Task: estimate the r²SCAN+D3(BJ) result for a free-standing 2D crystal of monoclinic WMoSSe3 (space group P21/m, monoclinic) (4L).
Answer: VBM depth below vacuum 4.98 eV

Task: estimate the PBEsol result for a (001)-oriented orthorhombic Au6Ag5In surface (space group Immm, orthorhombic) (d_slab = 18.2 Å).
Answer: vacuum work function 4.70 eV

Task: estimate the r2SCAN result for a Zr substitutional on La in cubic LaScAl4 (space group F-43m, cubic) (25% Zr doping).
Answer: DOS within ~0.4 eV of EF 0.527 states/eV per atom

Q: What does r2SCAN give for triclinic HfZr3Nb (space group P-1, triclinic)?
A: The calculated energy band gap is 0.00 eV.

Task: estimate the HSE06 result for a (100)-oriented film of BaGaAlTe4 (thickness t ≈ 8 Å (ordered-cell indices)).
Answer: VBM depth below vacuum 5.89 eV

Task: estimate the HSE06 result for K2PbSeTe (space group P21/m).
Answer: calculated energy band gap 1.58 eV

Task: estimate the WC result for orthorhombic CrMoRu6Al4 (space group Amm2, orthorhombic).
Answer: DOS within ~0.4 eV of EF 0.521 states/eV per atom, spin polarization P close to the Fermi level 31.92 % and largest atomic spin magnetic moment 1.753 μ_B

Task: estimate the optPBE-vdW result for a Mg substitutional on In in tetragonal HfPd2In (space group P4/mmm, tetragonal) (biaxially strained by +1.6% in the ordered crystal's own (001) plane, 1 out of 8) (remark: doubtful: it includes the strain energy of another functional's geometry).
Answer: substitutional energy -0.49 eV

Q: What does MS0 give for a neutral vacancy on the K sublattice in tetragonal KNaMg2Bi2 (space group P4mm, tetragonal) (24-atom host supercell, chemical potentials taken from the elemental phases) (remark: doubtful: it includes the strain energy of another functional's geometry)?
A: The E_f is 1.74 eV.

Task: estimate the PBEsol result for CaInN (space group P4/nmm) (remark: without LO-TO splitting).
Answer: highest-frequency Γ mode without LO–TO splitting 634 1/cm

Q: What does PET-OMat-S (machine-learned potential) give for a (10-10)-oriented trigonal Sr2Ni3 surface (space group P-3m1, trigonal) (d_slab = 10.5 Å)?
A: The specific surface energy is 0.94 J/m².

Q: What does SevenNet-l3i5 (machine-learned potential) give for a (110)-oriented tetragonal Cd2OS surface (space group I-42d, tetragonal) (d_slab = 7.7 Å)?
A: The specific surface energy is 0.47 J/m².

Task: estimate the PBEsol result for a F substitutional on O (4-fold site) in monoclinic ScHf2NbO8 (space group C2, monoclinic) (1 out of 16).
Answer: cell spin magnetic moment 1 μ_B

Q: What does N12 give for the (100) surface of Ta5Co (space group Cmmm) (9.1 Å film)?
A: The DOS within ~0.2 eV of EF is 1.008 states/eV per atom.

Task: estimate the PET-MAD-S 1.6 (machine-learned potential) result for a (11-20)-oriented trigonal SrHfB2C2 surface (space group P-3m1, trigonal) (d_slab = 7.4 Å).
Answer: specific surface energy 1.01 J/m²

Q: What does r²SCAN+SOC give for a neutral Mo-on-W antisite defect in hexagonal WMo2C3 (space group P-62m, hexagonal) (36-atom host supercell, chemical potentials taken from the elemental phases)?
A: The E_f is -0.01 eV.